When AuCl (P4_2/ncm, #138) is calculated with PET-MAD-S 1.6+D3(BJ) (machine-learned potential), the C44 is 4.25 GPa and the Poisson's ratio from the Hill-averaged bulk and shear moduli is 0.375.